{"formula": "Ta₂CrS₆ (tantalum chromium sulfide)", "sg": "No. 162", "xc": "vdW-DF-cx", "remark": "doubtful: it includes the strain energy of another functional's geometry", "energy of mixing from TaS2 and CrS2 in the P-3m1 structure [meV/atom]": -39.73}